Ba2TlSbO6 (I4/m) | DFT-LDA | formation energy from the elements -2.26 eV per atom
BiAu₂Ni₃ (#187) | DFT (PBEsol) | formation energy from the elements 0.10 eV per atom
ordered HfGe₀.₂₅Sn₀.₇₅ (#215) | DFT (PBEsol) | formation energy from the elements 0.72 eV per atom
ordered RbLiZn₀.₅Cd₀.₅Se₂ (#21) | DFT (PBEsol) | formation energy from the elements -1.05 eV per atom
Rh₃Sc₂Mg₂ (#166) | OFR2 (remark: doubtful: it includes the strain energy of another functional's geometry) | formation energy from the elements -0.64 eV per atom
Rb2AuCl (P4/mmm) | BEEF-vdW | formation energy from the elements -1.25 eV per atom
NbTiSe₄ (#164) | r2SCAN meta-GGA (remark: doubtful: it includes the strain energy of another functional's geometry) | formation energy from the elements -1.13 eV per atom
TaCu2 (P63/mmc) | r2SCAN meta-GGA | formation energy from the elements 0.24 eV per atom
ordered Ta₀.₅Nb₀.₅Au₅ (#12) | PET-OMat-S (machine-learned potential) | formation energy from the elements 0.03 eV per atom
PtSrH₂ (#166) | DFT (PBEsol) | formation energy from the elements -0.57 eV per atom
Mg2Pd3Sb (P-3m1) | PET-OMat-S (machine-learned potential) | formation energy from the elements -0.65 eV per atom
InHg₂AgS₄ (#8) | TPSS (remark: doubtful: it includes the strain energy of another functional's geometry) | formation energy from the elements -0.22 eV per atom
HfThBr8 (I-4m2) | r2SCAN+D3(BJ)+SOC (remark: doubtful: it includes the strain energy of another functional's geometry) | formation energy from the elements -1.90 eV per atom
MgLaCu2 (P63/mmc) | SG4 | formation energy from the elements -0.13 eV per atom
Li₃BrICl (#9) | PBEsol+D3(BJ) (remark: doubtful: it includes the strain energy of another functional's geometry) | formation energy from the elements -1.71 eV per atom
SnZnS2 (R3m) | r2SCAN+rVV10 | formation energy from the elements -0.60 eV per atom